First-principles data

At the DFT (r2SCAN) level, CeNi5Si2 (Immm) shows a density of states at the Fermi level of 0.76 per eV per atom. According to r²SCAN+U, Fr2NpF6 (P-3m1) has a spin splitting between the valence band edges of 2.65 eV and a spin splitting between the conduction band edges of 0.23 eV. At the DFT (r2SCAN) level, BaPd2Zn (R-3m) shows an elastic stiffness C11 of 106 GPa, an elastic stiffness C12 of 38.3 GPa, an elastic stiffness C13 of 27.2 GPa, an elastic stiffness C33 of 88.6 GPa, an elastic stiffness C44 of 13.2 GPa and an elastic stiffness C14 of 0.9 GPa. At the DFT (r2SCAN) level, TaNb8 (I4/mmm) shows an elastic stiffness C11 of 256 GPa, an elastic stiffness C12 of 138 GPa, an elastic stiffness C13 of 138 GPa, an elastic stiffness C33 of 256 GPa, an elastic stiffness C44 of 19.2 GPa and an elastic stiffness C66 of 19.6 GPa. According to r²SCAN+rVV10, BaNbAs (P4/nmm) has a plasma energy of 2.33 eV, a square root of the mean-square Fermi velocity of 4.78 ×10⁵ m/s, a product of resistivity and mean free path of 47.6 ×10⁻¹⁶ Ω m², a minimum unscreened plasma frequency of 1.04 eV, a largest intraband plasma frequency of 2.75 eV and a product of resistivity and electron mean free path along the most favourable axis of 35.2 ×10⁻¹⁶ Ω m². At the r²SCAN+U+rVV10 level, CsCoFe2Cl8 (P-1) shows a calculated VBM-to-CBM gap of the insulating spin channel of 3.14 eV. At the DFT (r2SCAN) level, Ce3PdPt2TlPb2 (Amm2) shows a nearest-neighbour Pd–Pb distance of 2.84 Å, a nearest-neighbour Pd–Tl distance of 2.86 Å, a nearest-neighbour Pt–Tl distance of 2.97 Å and a nearest-neighbour Ce–Pt distance of 3.10 Å. At the DFT (r2SCAN) level, Hf5O2N5 (C2/m) shows a reflectance at 450 nm of 22 %, a reflectance at 550 nm of 20 %, a reflectance at 633 nm of 20 % and a reflectance at 650 nm of 20 %.